{"formula": "CaZn2GaAl", "case": "(100)-oriented slab, about 10 Å thick ({100} on the underlying tetragonal axes), with Sn for the outermost Al", "xc": "HSE06", "work function [eV]": 4.02}